Calculated properties

According to BEEF-vdW, Ga1 Hg2 Na1 S4 (space group P1, No. 1) (remark: doubtful: it includes the strain energy of another functional's geometry) has a formation energy of -0.50 eV/atom.

According to r2SCAN+rVV10, antimony trisulfide (space group R-3c, No. 167) (remark: doubtful: it includes the strain energy of another functional's geometry) has a formation energy of -0.26 eV/atom. Experiment gives Sb2S3 (amorphous) a formation enthalpy of -35.2 kcal/mol (298 K, orange form).

According to r2SCAN, Fe1 Nb1 Ni1 (space group Pma2, No. 28) has a formation energy of -0.08 eV/atom.

According to PBEsol, Al5 N2 P2 Sb1 (space group I-4m2, No. 119) has a formation energy of -0.53 eV/atom.